DFT results

compound & space group & system & measured & method & energy of formation [eV per atom] \\
\hline
Ga$_{2}$SrGeN$_{4}$ & P2$_{1}$, no. 4 & - & - & r²SCAN & -0.64 \\
HfGaAuO$_{3}$ & P2$_{1}$/c, no. 14 & - & - & r²SCAN & -2.37 \\
Ru3As2 & Pm & - & - & r2SCAN+rVV10 & -0.20 \\
In$_{2}$Mg$_{5}$S$_{8}$ & P$\bar{3}$m1, no. 164 & - & - & r2SCAN+rVV10 & -1.37 \\
Hf$_{2}$CoSe$_{6}$ & C2/m, no. 12 & - & - & r2SCAN+rVV10 & -0.96 \\
TaSiO$_{4}$ & C2/m, no. 12 & - & - & r²SCAN & -2.87 \\
MoHf$_{3}$Mg & P4/mmm, no. 123 & - & - & r²SCAN & 0.05 \\
monoclinic WO$_{2}$ & - & no spin & WO2 (P21/c): formation enthalpy = -1.97 eV/atom (298 K) & r²SCAN & -2.10 \\